First-principles data

Q: What does PBEsol give for FePt2Ga (space group I4/mmm, no. 139)?
A: The lowest zone-center optical phonon frequency (negative if imaginary) is 87.44 cm⁻¹.

Q: What does PBEsol+D3 give for SrHOF (space group P63mc, no. 186) (remark: doubtful)?
A: The direction-averaged hole mass mh (harmonic mean) is 6.789 m_0.

Task: estimate the M06-2X result for K2SI3Br3 (space group Fmm2).
Answer: calculated direct gap Eg,dir 3.892 eV

Task: estimate the BEEF-vdW result for ZrHfSnTe6 (space group P3m1, no. 156).
Answer: electronic DOS in a window of about ±0.2 eV centered on the Fermi energy 0.296 states/eV per atom, G_VRH 10.76 GPa, Hill Young's modulus EH 26.67 GPa, elastic stiffness constant C11 58.99 GPa, elastic stiffness constant C12 17.51 GPa and elastic stiffness constant C13 4.60 GPa